Calculated properties

With r2SCAN on r2SCAN+rVV10 geometries, we obtain for intact adsorbed Hf(MeCp)2Me(OMe) on dried a-SiO2 slab with a free OH coverage of 1.4 nm⁻² and strained Si exposed at the surface (surface concentration Γ = 0.69 nm⁻²) (remark: one small patch, and a learned potential made the glass; the surface is metastable, as it has a lower form) a vacuum-level shift upon adsorption (vs. the adsorbate-free surface) of -0.51 eV.
With r2SCAN on r2SCAN+rVV10 geometries, we obtain for intact adsorbed imidazole on hydroxylated monoclinic HfO2(-111), with 2.3 terminal OH and 2.3 bridging OH per nm² (coverage 0.76 per nm²) a vacuum-level shift upon adsorption (vs. the adsorbate-free surface) of -1.17 eV.